Computed values

compound & space group & functional & remark & energy of mixing from In4GaSb5 and In4GaAs5 in the Imm2 structure [meV/atom] \\
\hline
In4GaSb2As3 & Cm & GGA-PBE & doubtful: it includes the strain energy of another functional's geometry & 9.708 \\
In4GaSb3As2 & #8 & DFT-LDA & - & 9.947 \\